{"compound": "ordered Mg0.5Zn0.5S0.75Te0.25", "space_group": "Amm2, #38", "method": "MS-PBEl", "harmonic average of the effective mass of holes over crystal directions [mₑ]": 0.463}
{"compound": "VWSe3Te", "space_group": "P3m1, #156", "method": "r²SCAN+rVV10", "magnetic moment [μ_B/atom]": 0.17}
{"compound": "HgNO2", "space_group": "P21/c, #14", "system": "at 3 gigapascals", "method": "PET-MAD-S 1.6+D3(BJ) (machine-learned potential)", "remark": "without LO-TO splitting", "maximum zone-center phonon frequency (no LO-TO splitting) [cm⁻¹]": 1430}
{"compound": "KCs2Br3", "space_group": "P-3m1, #164", "method": "GW (G0W0 from HSE06)", "computed band-gap energy [eV]": 7.11}
{"compound": "Cu2RhMo", "space_group": "P4/mmm, #123", "method": "r²SCAN", "D(E) averaged from about 0.2 eV below to about 0.2 eV above EF [states/eV per atom]": 1.126, "average Fermi velocity [10⁵ m/s]": 3.045, "Drude plasma energy ħω_p averaged over directions [eV]": 5.425, "basal-plane Drude plasma energy ħω_p [eV]": 5.900, "c-axis Drude plasma frequency [eV]": 4.320, "bulk resistivity × MFP, directional mean [10⁻¹⁶ Ω m²]": 6.641}
{"compound": "In2GaN3", "space_group": "Imm2", "method": "PBEsol", "lowest ω_opt(Γ) (< 0 if imaginary) [cm⁻¹]": 105.0, "lattice thermal conductivity at 300 K, averaged over x, y and z [W m⁻¹ K⁻¹]": 67.62, "lattice thermal conductivity (κxx + κyy + κzz)/3 at 300 K with one isotope per element [W m⁻¹ K⁻¹]": 69.65}
{"compound": "Ga2Se3", "space_group": "I41md, #109", "system": "(001)-plane biaxial strain: +2.4%", "method": "SOGGA", "strain energy [meV per atom]": 6.281, "average in-plane normal stress (+ tensile, − compressive) [GPa]": 1.591}
{"compound": "InGa3As3Sb", "space_group": "P3m1", "method": "PBE0", "cell volume per atom [Å³/atom]": 25.7}
{"compound": "CuMoBa2N", "space_group": "P4/mmm, #123", "method": "vdW-DF-cx", "magnetic moment [μ_B/atom]": 0.29}
{"compound": "Lu2AlSn3O6", "space_group": "C2/m", "system": "on the lattice of Lu2ScSn3O6", "method": "r²SCAN", "D(E) averaged from about 0.4 eV below to about 0.4 eV above EF [states/eV per atom]": 0.125}
{"compound": "AlGa5N6", "space_group": "Cmmm, #65", "system": "(001) biaxial strain, ε∥ = +2%, ε⊥ = 0", "method": "r²SCAN", "lowest ω_opt(Γ) (< 0 if imaginary) [cm⁻¹]": 134.3, "ε∞ (isotropic average)": 7.144, "static refractive index n(0) averaged over directions": 2.673}
{"compound": "vacancy-ordered double perovskite Rb2PbCl6", "space_group": "Fm-3m", "system": "on the lattice of Rb2PoCl6", "method": "PBEsol+SOC", "computed minimum direct band gap [eV]": 1.277}
{"compound": "Pb2SiGe2C", "space_group": "P3m1, #156", "method": "HSE06", "stiffness matrix element C33 [GPa]": 122.5, "stiffness matrix element C44 [GPa]": 30.31, "ω_max(Γ) of the simulation cell [cm⁻¹]": 598.5, "energy of mixing ΔE_mix (reference states: Pb2SiGe3 and Pb2SiC3, both in space group P3m1) [meV per atom]": 88.09, "ν_VRH": 0.271, "longitudinal sound speed in the polycrystalline material [km/s]": 3.917}
{"compound": "C2FNO", "space_group": "P-1", "method": "r²SCAN+D3(BJ)-ATM", "computed band-gap energy [eV]": 4.52}
{"compound": "ZnIr3", "space_group": "Pmmm, #47", "method": "HSE06", "lowest ω_opt(Γ) (< 0 if imaginary) [cm⁻¹]": 128.0}
{"compound": "Ga2InPAs2", "space_group": "Cm, #8", "method": "PET-OMat-S (machine-learned potential)", "ΔHf [eV atom⁻¹]": -0.30}